{"compound": "TaV3Ru2B4", "space_group": "Amm2", "system": "no spin", "method": "DFT (r2SCAN)", "energy of formation [eV per atom]": -0.66}
{"compound": "BiBO2F2", "space_group": "P21", "method": "hybrid DFT (HSE06)", "energy of formation [eV per atom]": -2.28}
{"compound": "PbSnS3", "space_group": "P21/m", "method": "DFT (r2SCAN)", "energy of formation [eV per atom]": -0.47}
{"compound": "TlFeCr2O8", "space_group": "C2/m", "method": "DFT (r2SCAN)", "energy of formation [eV per atom]": -1.70}